DFT results

AlMn3Nb2 (P63/mmc, No. 194)
functional: PBEsol
remark: without LO-TO splitting
ω_max(Γ): 449 cm-1